| Formula | Space group | Theory | Enthalpy of mixing ΔH_mix from the R-3 end members Ba2LaTaO6 and Sr2LaTaO6 [meV/atom] |
|---|---|---|---|
| BaSrLaTaO6 | R3 | DFT (LDA) | 3.614 |